{"formula": "Ti₂(SO₄)₃", "sg": "P1̄, #2", "xc": "r2SCAN+U and HSE06", "static relative permittivity": 7}
{"formula": "Y₃NTe₃", "sg": "P2₁/c, #14", "xc": "r2SCAN and r2SCAN+rVV10", "static relative permittivity": 18}
{"formula": "Ag₇AlF₁₂", "sg": "P1̄, #2", "xc": "r2SCAN and HSE06", "static relative permittivity": 13}
{"formula": "As₂TeSe₂", "sg": "R3m, #160", "xc": "r2SCAN and r2SCAN+rVV10", "static relative permittivity": 699}
{"formula": "NiCo₄VS₈", "sg": "R3m, #160", "xc": "r2SCAN+U and HSE06", "static relative permittivity": 14}
{"formula": "Ba₂Bi₂O₇", "sg": "Imma, #74", "xc": "DFT (r2SCAN)", "static relative permittivity": 18}
{"formula": "βI-Li₂CoSiO₄", "xc": "r2SCAN+U and HSE06", "static relative permittivity": 6}
{"formula": "AgBS₂", "sg": "I4̄2d, #122", "xc": "DFT (r2SCAN)", "static relative permittivity": 9}